Computed values

LaBi(100) on a WSe$_{2}$(0001) substrate was studied in r²SCAN+rVV10, where its shortest nearest-neighbour distance across the interface equals 3.40 Å and its interface dipole barrier equals -0.16 eV.
Within r²SCAN+rVV10, LiCl(110) covered by TiN(001) (remark: this method failed a lab check: a work of adhesion's change between two substrates) is found to have a work of separation of 0.58 J/m^2, an effective work of adhesion min(W$_{sep}$, 2γ_metal) of 0.58 J/m^2 and a contact angle (CA) of 132 °.
Within r²SCAN, the largely disordered Pb$_{3}$Cd/a-Al$_{2}$O$_{3}$ interface, interfacial oxygen 2 nm⁻² (remark: a learned potential made the glass; this method failed its lab check) is found to have an effective work function of 4.958 eV.
Within r²SCAN with HSE06 band edges, the largely disordered Pb$_{3}$Ir/a-Al$_{2}$O$_{3}$ interface, interfacial oxygen 2 nm⁻² (remark: a learned potential made the glass; doubtful) is found to have a hole injection barrier of 3.92 eV.
Within r²SCAN, substitutional Sb on the Ge/Si site at the PtSi(110)/Si$_{0.5}$Ge$_{0.5}$(111) interface (0.63×10¹⁴ per cm²) (remark: the Fermi level reaches a band edge; an idealized interface; this method failed its lab check) is found to have an electron barrier change due to interface doping, Φ$_{Bn}$(doped) − Φ$_{Bn}$(clean) of -0.01 eV.
Within r²SCAN+rVV10, AlF$_{3}$(10$\bar{1}$4) on an Al(110) substrate (remark: an idealized interface; this method failed its lab check) is found to have an inverse interface capacitance 1/C$_{i}$ (ions frozen) of -0.2 m²/F and a frozen-ion interfacial contribution to the equivalent oxide thickness of -0.1 Å.
Si$_{0.625}$Ge$_{0.375}$/Ge (substrate: Ge(110)) was studied in HSE06 with spin–orbit coupling, where its conduction-band edge of Ge above that of Si$_{0.625}$Ge$_{0.375}$ equals 0.226 eV, its valence-band edge of Si$_{0.625}$Ge$_{0.375}$ above that of Ge equals -0.377 eV, its calculated bandgap of Si$_{0.625}$Ge$_{0.375}$ equals 0.867 eV and its calculated bandgap of Ge equals 0.716 eV.
Within r²SCAN, the V$_{3}$Tl/a-ZrO$_{2}$ interface (remark: a learned potential made the glass; this method failed a lab check: effective work function on HfO₂) is found to have an effective work function of 4.129 eV.
Within r²SCAN+rVV10, Pb(111) on Sr-ended SrHfO3(101) (orthorhombic perovskite structure) is found to have an interlayer distance at the interface of 2.93 Å.
B-terminated MgB$_{2}$(0001) covered by Ni(111) was studied in r²SCAN+rVV10 (remark: this method failed its lab check), where its work of separation equals 5.12 J/m^2, its effective work of adhesion min(W$_{sep}$, 2γ_metal) equals 4.94 J/m^2 and its contact angle (CA) equals 0 °.
AlGaAs$_{2}$(110) with an In overlayer was studied in r²SCAN with HSE06 band edges (remark: this method failed a lab check: a barrier's change between two contacts on one III–V crystal; this method failed a lab check: a barrier's change between two nitrides or other such compounds on Si or Ge), where its electron injection barrier equals 1.14 eV and its hole injection barrier equals 0.60 eV.
Al-terminated Ti$_{2}$AlC(0001) covered by Ru(0001) was studied in r²SCAN+rVV10, where its interlayer distance at the interface equals 2.02 Å.
Within r²SCAN+rVV10, SrTl(100) on a ZnTe(100) substrate (remark: this method failed a lab check: work of separation) is found to have a work of separation of 1.21 J/m^2.
P-6m2 TaN(10-10) on I4/mmm Bi2O2Te(112) was studied in r²SCAN+rVV10 (remark: this method failed a lab check: work of separation), where its work of separation equals 0.48 J/m^2.
Within HSE, N in place of Si at the interface of CoSi2(110) on Si(110) (1.59×10¹⁴ per cm²) (remark: another sort of site lies lower; a coarse k-mesh; a lone dopant may differ; an idealized interface; the same calculation in r2SCAN failed its lab check) is found to have an electron barrier change due to interface doping, Φ$_{Bn}$(doped) − Φ$_{Bn}$(clean) of 0.09 eV.
the SiGe$_{3}$–a-Dy$_{2}$Si$_{2}$O$_{7}$ interface was studied in r²SCAN with hybrid band edges (remark: a learned potential made the glass; this method failed its lab check; 4f levels left out), where its conduction band offset (Dy$_{2}$Si$_{2}$O$_{7}$ relative to SiGe$_{3}$) equals 3.109 eV and its valence band offset (hole barrier) equals 3.332 eV.
Within r²SCAN+rVV10, a bilayer with HfS$_{2}$ on top of BiTeI is found to have an E$_{bind}$ of 11.78 meV/Å², a van der Waals gap of 3.507 Å and an interfacial dipole step ΔV of 0.056 eV.
Within r²SCAN+rVV10, YSi(010) covered by NiAl(110) is found to have a work of separation of 2.23 J/m^2, an effective work of adhesion min(W$_{sep}$, 2γ_metal) of 2.23 J/m^2, a contact angle (CA) of 83 ° and an interlayer distance at the interface of 2.37 Å.
Within r²SCAN+rVV10, SrMoO$_{4}$(001) covered by Rh(001) is found to have an interlayer distance at the interface of 1.77 Å.
CuAl$_{2}$(101) on a CdCN$_{2}$(11$\bar{2}$0) substrate was studied in r²SCAN+rVV10 (remark: this method failed a lab check: work of separation), where its work of separation equals 1.32 J/m^2.
Within r²SCAN with HSE06 band edges, the crystalline Au/a-Al$_{2}$O$_{3}$ interface, interfacial oxygen 2 nm⁻² (remark: a learned potential made the glass; doubtful) is found to have a hole injection barrier of 2.452 eV.
Within r²SCAN+rVV10 with HSE06 band edges, FeSi(110) on a HfPdSn(110) substrate is found to have a valence-band edge of FeSi above that of HfPdSn of -0.21 eV and a conduction-band edge of FeSi above that of HfPdSn of 0.66 eV.
AlGaAs$_{2}$(001) [zincblende (100)] on a MgGeP$_{2}$(001) substrate was studied in r²SCAN+rVV10 with HSE06 band edges (remark: not checked against measurements), where its valence-band edge of AlGaAs$_{2}$ above that of MgGeP$_{2}$ equals 0.47 eV and its conduction-band edge of AlGaAs$_{2}$ above that of MgGeP$_{2}$ equals 0.13 eV.
Within HSE06 with spin–orbit coupling, InAs/In$_{0.625}$Al$_{0.375}$As$_{0.625}$Sb$_{0.375}$ (substrate: GaSb(001)) is found to have a conduction-band edge of In$_{0.625}$Al$_{0.375}$As$_{0.625}$Sb$_{0.375}$ above that of InAs of 0.633 eV, a valence-band edge of InAs above that of In$_{0.625}$Al$_{0.375}$As$_{0.625}$Sb$_{0.375}$ of -0.120 eV, a calculated bandgap of InAs of 0.263 eV and a calculated bandgap of In$_{0.625}$Al$_{0.375}$As$_{0.625}$Sb$_{0.375}$ of 0.775 eV.